Computed values

Sr<sub>3</sub>Fe<sub>2</sub>O<sub>5</sub> in Immm, No. 71, at a pressure of 6 GPa by HSE06 hybrid DFT (remark: doubtful) -> calculated electronic band gap 0.96 eV